Simulation summary

| Crystal | System | Functional | Bond length N-Ga (the shortest at the defect) [Å] | Net spin moment [μB] |
|---|---|---|---|---|
| beta-Ga2O3 | Hf replacing Ga neighboring N replacing O, net charge 0, O and Ga sites with coordination numbers 4 and 6 respectively, defect symmetry C1 | r2SCAN | 1.851 | 0 |